- Cu(cyclo[CCH2CH2CHCHCH2CH2CH]) adsorbed on Al/Cu-terminated θ-CuAl2(101): optB88-vdW//rev-vdW-DF2 (remark: the same calculation in rev-vdW-DF2 missed its lab check) formation energy (against Cu(s), CH4(g) and H2(g)) 7.69 eV
- HfAl2O5 (amorphous), reaction Al-O + H2 → Al-H + H-O of one molecule with one Al-O bond, at one 1.79 Å bond picked as typical, with the attacked Al bonded to 4 O, and the leaving O to 2 Al and 2 Hf at angles of 107°, 109° and 110° to the bond: r2SCAN+rVV10 (remark: barely checked against measurements; a learned potential made the glass; other bonds change too; probably about 0.2 eV too low, to judge by coupled cluster on molecules; the search is unsure in glasses with a metal; the attacked bond doesn't fully break) transition-state energy (relative to the free gas and the empty glass) 2.71 eV, activation barrier (from the molecule's lowest state beside the bond) 1.09 eV
- reaction SiH4* + Cl* → SiH3* + HCl* on the Co/Si-terminated CoSi2(110) surface: harmonic transition-state theory on rev-vdW-DF2 (remark: this method missed its lab check on barriers; only an estimate, as no saddle converged; a reactant or product has no intact minimum) log10 of the backward rate constant in s⁻¹ (300 °C, per site at unit coverages) 7.9
- cleavage of the Ge-H bond of Ge(SiH3)3-H (a cluster model of SiGe) by HF2⁻ with NH4⁺ in aqueous solution, 3 further explicit waters, etchant at 1 mol/L, its parts already together, direct path with no adduct: LC-ωPBE-D3(BJ)/SMD//B3LYP-D4 (remark: this method missed its lab check) Gibbs energy of the reactant complex relative to the separated reactants (25 °C) 22.2 kJ/mol, Gibbs energy of the transition state relative to the separated reactants (2 Ge-F bonds form, Ge-H breaks and H transfer, 25 °C) 139.4 kJ/mol, Gibbs energy of the product complex relative to the separated reactants (25 °C) 26.2 kJ/mol
- N2H4* → NH2NH* + H* step on the (111) facet of Ir precovered with 1.9 hfac per nm², 1.61 nm² cell, hfac: hexafluoroacetylacetonate: RPBE//rev-vdW-DF2 (remark: the barrier may be too high, as the path starts above the reactants' lowest state; any barrier to entering the layer is left out) energy of the transition state relative to the gas-phase reactant 0.09 eV
- one P atom on free-standing monolayer 1H-WS2 with one S vacancy in the upper face: rev-vdW-DF2 on r2SCAN+rVV10 geometries (remark: r2SCAN+rVV10 missed the one such barrier measured; bonds of the sheet break open; new bonds form within the sheet; a lower path may be missing; the atom probably desorbs more easily than it passes; partly strain, at r2SCAN+rVV10's lattice constant) barrier to pass through the sheet from where it lands (from above) 6.56 eV, barrier to pass through the sheet from where it lands (from below) 2.77 eV
- HfZrO4 (space group Pc), Cr on Hf's site, polar orthorhombic phase, Hf and Zr in alternate (001) planes, charge 0, spin 1, about C1 symmetry, nucleus: Cr with 6 O at 1.79 to 2.15 Å, part of the defect and with the most spin: r2SCAN on HSE06 geometries (remark: not checked against measurements) quadrupole coupling eQVzz/h of ⁵³Cr 23.0 MHz
- a-GaZnO (Ga:Zn = 1:1), O atom (bonded to 1 Ga and 2 Zn; 3.31 Å from the defect) at interstitial H (charge +1; as a hydroxyl; nearest metals Zn at 2.5 Å, Ga at 2.5 Å, Zn at 2.5 Å, Zn at 2.6 Å and Ga at 2.8 Å): r2SCAN (remark: not checked against measurements; a learned potential made the glass; includes a lasting rearrangement of the glass; without the cell's charged background, about 0.2 eV higher per unit of positive charge; with the core hole its sign may differ) initial-state O 1s binding-energy shift (relative to its element's mean in the defect-free film) -0.57 eV, initial-state O 1s binding-energy shift (relative to the same atom without the defect) 0.04 eV
- a free-standing (101) film of 6 cation layers cut from tetragonal (P42/nmc) HfO2, indexed on a 3.6 × 3.6 × 5.2 Å cell, bare, doped with 1 Si for Hf per 45 Å² cell, dopants in the middle layers: r2SCAN+rVV10 (remark: not checked against measurements) mean change on doping in the bond vectors of cation layer 1 (counted from the surface, mean of both faces) 0.10 Å, mean change on doping in the bond vectors of cation layer 2 (counted from the surface, mean of both faces) 0.16 Å, mean change on doping in the bond vectors of cation layer 3 (counted from the surface, mean of both faces) 0.26 Å
- H_fcc/Ru(0001) at θ_H = 1, C atom (in C8H21HfO4; bonded to 2 H, O and C; C-O 1.45 Å, C-C 1.51 Å) of reacted Hf(OEt)4 (turned into C8H21HfO4 (with H from the slab, on Ru)), coverage 0.63 per nm²: PBEsol ΔSCF on r2SCAN+rVV10 geometries (remark: its lab check passed, but had no case like this; other products may be lower) core-level C 1s binding energy (from the Fermi level, calibrated to one measured line) 286.42 eV
- uncovered (110) face of molybdenum, band of the C-H stretch of CH3 bonded to C (the higher in wavenumber of 2 such; 2 modes per cell) at the reacting site after the step SiH3(NiPr2) → SiH3* + NiPr2*, 1.1 nm² cell: r2SCAN+rVV10 (remark: the product may have lower forms) mean length of the stretching bonds 1.094 Å, Cartesian force constant between the bond's two atoms (along the bond) 29.8 eV/Å²
- rutile TiO2 (space group P42/mnm), nickel-for-titanium substitution, net spin 1 μB at charge +1 and 0 μB at charge 0: DD-r2SCAN (remark: one charge is never the lowest (negative U); the spin is unsure; the same atoms are lower as another defect; depends on the cell's size; such barriers missed their lab check, and real ones can be far lower) classical capture barrier from the configuration-coordinate curves (electron capture at charge +1) 1.61 eV
- a free-standing (010) film of 6 cation layers cut from polar orthorhombic (Pca21) HfO2, polar axis c, with 2 NH3 taken up on each face per 26 Å² cell: one-shot HSE06 on r2SCAN+rVV10 orbitals and geometries (remark: not checked against measurements; sensitive to the arrangement of H; the k-mesh can miss a band edge) electron affinity (from the bulk band edge, mean of both faces) -1.00 eV
- clean (111) facet of bixbyite-structured In2O3, F atom (bonded to 2 In of the surface) of reacted XeF2 (split into FXe (on O) and F (on In)), coverage 0.56 per nm²: r2SCAN on r2SCAN+rVV10 geometries (remark: other products may be lower) Bader charge of F (ground state) -0.79 e, Bader charge of F (with the core hole, counting its charge) -0.04 e, adsorbate's gain of Bader electrons with the core hole (which overstates the charge transfer) 0.19
- hydroxylated α-Al2O3(1-102), with 4.1 terminal OH and 4.1 bridging OH per nm², band of the O-H stretch of hydrogen-bonded OH bonded to three Al (the higher in wavenumber of 2 such; one mode per cell) at the reacting site after the step O-H* + HfCl4 → O-HfCl3* + HCl, 1.2 nm² cell: PBEsol (remark: not checked against measurements; the product may have lower forms) infrared intensity (per cell, field normal to the surface) 120 km/mol
- (0001) surface of β-Si3N4 bearing 6.0 F and 6.0 NH per nm², one impact of a neutral 50 eV Ar atom, incident along the normal, on a line that passes 0.15 Å from H 0.7 Å above the top and 0.52 Å from N 0.2 Å below the top, slab at 0 K: r2SCAN molecular dynamics (remark: one trajectory, not a mean) kinetic energy of the atoms that stay (at the run's end, after 349 fs) 6.23 eV, gain in potential energy (at the run's end, after 349 fs) 11.37 eV, energy carried off by the damping that stands for the surrounding solid (at the run's end, after 349 fs) 23.12 eV